First-principles data

- CO<sub>2</sub> (Pnma, No. 62), pressurized to 1.5 GPa: r2SCAN meta-GGA electron band mass 0.77 m_0
- BaSr3Au4Pb4 (C2/m): DFT-LDA average DOS within approximately ±0.4 eV of the Fermi level 0.554 states/eV per atom
- Ag<sub>5</sub>Eu<sub>4</sub>Sr (P4/mmm, No. 123): PET-OMat-S (machine-learned potential) bulk modulus B<sub>0</sub> 34 GPa
- Cd<sub>4</sub>SSe<sub>3</sub> (Amm2, No. 38): r2SCAN meta-GGA formation energy per atom -0.76 eV/atom
- Hg<sub>3</sub>MgSTe<sub>3</sub> (Amm2, No. 38): DFT (PBEsol) V/N 31.9 Å³/atom
- Ru<sub>4</sub>Hf<sub>3</sub>Ge<sub>4</sub> (Immm, No. 71): PET-OMat-S (machine-learned potential) bulk modulus B<sub>0</sub> 179 GPa
- Ta<sub>2</sub>Ba<sub>3</sub>O<sub>3</sub>S<sub>4</sub> (P6<sub>3</sub>, No. 173): r2SCAN meta-GGA average DOS within approximately ±0.4 eV of the Fermi level 0.284 states/eV per atom
- Pt<sub>4</sub>Mo (I4/mmm, No. 139): r²SCAN+SOC calculated energy gap 0.00 eV
- C4H5N3O2 (P1), at 1.5 GPa: r²SCAN+D3(BJ) lowest ω<sub>opt</sub>(Γ) (< 0 if imaginary) 92.75 1/cm
- AlIn<sub>5</sub>N<sub>4</sub>As<sub>2</sub> (P3m1, No. 156): OFR2 average DOS within approximately ±0.4 eV of the Fermi level 0.147 states/eV per atom
- C20H10N2 (P-1), at 6 GPa: PET-OMAD-S+D3(BJ) (machine-learned potential) (remark: without LO-TO splitting) highest-frequency Γ mode without LO–TO splitting 3166 1/cm
- VFeCo<sub>4</sub>S<sub>8</sub> (R3m, No. 160): PET-OMat-S (machine-learned potential) formation energy per atom -0.51 eV/atom
- ZrHf<sub>2</sub>N<sub>2</sub> (R3m, No. 160), pressurized to 2.5 GPa: LAK average DOS within approximately ±0.2 eV of the Fermi level 0.264 states/eV per atom
- VSiC<sub>2</sub> (R3m, No. 160): DFT-LDA average DOS within approximately ±0.2 eV of the Fermi level 0.556 states/eV per atom, Fermi velocity averaged over the Fermi surface 2.440 10⁵ m/s
- TiCrV<sub>2</sub> (P4/mmm, No. 123): HSE06 hybrid DFT calculated energy gap 0.00 eV
- Cu<sub>3</sub>Mn<sub>4</sub>LuO<sub>12</sub> (Im-3, No. 204): HSE06 hybrid DFT (remark: doubtful) total magnetic moment per atom 0.50 μB per atom